Computed values

GaAgCa₂ (Fm3̄m); HSE12s; calculated band gap: 0.00 eV